According to vdW-DF-cx, an atomically thin sheet of Hf4S5Se3 in Cm (1L) has a valence band maximum below the vacuum level of 6.09 eV.

At the RPBE level, a (11-20) slab of CuPt-type Ga2AsSb (8.3 Å thick film) shows a valence band maximum below the vacuum level of 4.63 eV.

According to DFT-r2SCAN, a (101) slab of W2B in I4/mcm (5.4 Å thick film) has a surface energy of 3.53 J/m^2.

At the DFT-PBE level, antimony incorporated on the tellurium sublattice (site 2 of 3) in Pb6SeTe5 in P-1 (substitution level 1/10) shows a length of lattice vector a of 4.563 Å, a unit-cell parameter b of 7.930 Å, a c of 12.18 Å, an average bond length at the dopant site (6 nearest neighbors) of 3.180 Å and a ΔV_atom/V_atom of -0.887 %.